Simulation summary

scheelite-type RaMoO4 by DFT-r2SCAN -> mean Bader charge (Ra) 1.73 e, mean Bader charge (Mo) 2.71 e, mean Bader charge (O) -1.11 e
Cs2RhCl2F4 (space group I4/mmm) by DFT-r2SCAN -> mean Bader charge (Cs) 0.92 e, mean Bader charge (Rh) 1.75 e, mean Bader charge (Cl) -0.52 e, mean Bader charge (F) -0.64 e
SrPd3Hf4O12 (space group Im-3) by DFT-r2SCAN -> mean Bader charge (Sr) 1.59 e, mean Bader charge (Pd) 0.90 e, mean Bader charge (Hf) 2.73 e, mean Bader charge (O) -1.27 e
MnPt2Cu6 (space group C2/m) by DFT-r2SCAN -> mean Bader charge (Mn) 0.92 e, mean Bader charge (Pt) -0.79 e, mean Bader charge (Cu) 0.11 e